DFT results

Task: estimate the transition-state theory on r2SCAN-D4//PBE0-D3(BJ) result for the gas-phase reaction SbH2(OtBu) → SbH2(OH) + Me2C=CH2 (remark: not checked against measurements).
Answer: log10 k_uni (s⁻¹) in the high-pressure limit at 200 °C -9.2, log10 k_uni (s⁻¹) in the high-pressure limit at 300 °C -5.2 and log10 k_uni (s⁻¹) in the high-pressure limit at 400 °C -2.4

Task: estimate the transition-state theory on r2SCAN-D4//PBE0-D3(BJ) result for the gas-phase reaction Ca(OEt)2 → Ca(OH)(OEt) + C2H4 (remark: not checked against measurements).
Answer: log10 k_uni (s⁻¹) in the high-pressure limit at 200 °C -15.0, log10 k_uni (s⁻¹) in the high-pressure limit at 300 °C -10.0 and log10 k_uni (s⁻¹) in the high-pressure limit at 400 °C -6.5